Calculated properties

Ge dangling bond (backed by two Si and one Ge) with N in place of the Ge near the interface of SiO2 on relaxed Si0.25Ge0.75(001), in the Si$_{0.25}$Ge$_{0.75}$, 0.9 Å away from interface 1 | HISS (remark: one site in one model; the same calculation in HSE06 missed its lab check) | thermodynamic charge transition level ε(0/-2) referenced to the Si$_{0.25}$Ge$_{0.75}$ valence band maximum 1.04 eV